F absorbed interstitially just under the Al-terminated Al3Ti(110) surface, F: 1.4 at./nm², strongest-binding site ≤ 2.15 Å deep by rev-vdW-DF2 → h_F above the clean-surface top atomic plane -1.88 angstrom, shortest F–Al distance 1.87 angstrom, shortest F–Ti distance 2.14 angstrom, net Bader charge of F -0.97 e
atomic F on the Mo(100) surface, 1.3 F atoms/nm², most stable site by rev-vdW-DF2 → h_F above the clean-surface top atomic plane 1.73 angstrom, shortest F–Mo distance 2.15 angstrom, net Bader charge of F -0.71 e